NbSiAs (space group P4/nmm), -2.4% biaxial strain in the (001) plane
functional: DFT (PBEsol)
ρλ figure of merit for c-axis transport: 79.12 10⁻¹⁶ Ω m²
strain-induced change in total energy: 22.07 meV per atom
half-trace of the in-plane stress tensor (compression negative): -9.671 GPa

AlB2-type titanium diboride (space group P6/mmm), at 1.5 GPa
functional: DFT (r2SCAN)
ρλ figure of merit for c-axis transport: 27.65 10⁻¹⁶ Ω m²

D022 niobium trialuminide
functional: DFT (PBEsol)
remark: doubtful
ρλ figure of merit for c-axis transport: 67.22 10⁻¹⁶ Ω m²

NiAgCu2 (space group I4/mmm)
functional: DFT (r2SCAN)
ρλ figure of merit for c-axis transport: 7.869 10⁻¹⁶ Ω m²

Al3N2Sb (space group P3m1)
functional: r2SCAN+D3(BJ)
ρλ figure of merit for c-axis transport: 171.4 10⁻¹⁶ Ω m²

hcp Mg (space group P63/mmc)
functional: DFT (r2SCAN)
ρλ figure of merit for c-axis transport: 9.890 10⁻¹⁶ Ω m²

Nb3CN (space group R3m), on the lattice of Zr3CN
functional: DFT (PBEsol)
ρλ figure of merit for c-axis transport: 8.395 10⁻¹⁶ Ω m²

Ta2NbCN2 (space group P3m1)
functional: DFT (r2SCAN)
ρλ figure of merit for c-axis transport: 122.4 10⁻¹⁶ Ω m²

NbMoGe4 (space group P4/mmm)
functional: DFT (r2SCAN)
ρλ figure of merit for c-axis transport: 59.76 10⁻¹⁶ Ω m²

ZrWC2 (space group P-6m2)
functional: DFT (r2SCAN)
ρλ figure of merit for c-axis transport: 16.74 10⁻¹⁶ Ω m²

rock-salt HfC (space group Fm-3m), +2% biaxial strain in the (001) plane, other dimensions held
functional: DFT (PBEsol)
ρλ figure of merit for c-axis transport: 28.88 10⁻¹⁶ Ω m²
strain-induced change in total energy: 18.27 meV per atom
half-trace of the in-plane stress tensor (compression negative): 11.36 GPa

ZrNb2CN2 (space group I4/mmm)
functional: DFT (r2SCAN)
ρλ figure of merit for c-axis transport: 20.53 10⁻¹⁶ Ω m²